DFT results

Formula	Case	Theory	Remark	Quadrupole coupling C_Q of ¹⁷O [MHz]	Field-gradient asymmetry η
a-InGaZnO₄ (cooling rate 3 K/ps)	O atom (bonded to 3 In and 1 Ga at 1.82 to 2.43 Å), defect-free, quenched sample 4	r2SCAN meta-GGA	such values missed their lab check; a learned potential made the glass	4.27	0.40